According to r²SCAN+U, FeGe2O7Pr [P2_1/c] has a net magnetic moment excluding 4f moments of 0.00 μB per formula unit.
At the r2SCAN level, Dy2FeGa8 [P4/mmm] shows a net magnetic moment excluding 4f moments of 0.00 μB per formula unit.
According to r²SCAN+U, O12Sm5V2 [C2/m] has a net magnetic moment excluding 4f moments of 0.00 μB per formula unit.
At the r2SCAN level, TmCo5P3 [Pnma] shows a net magnetic moment excluding 4f moments of 0.00 μB per formula unit.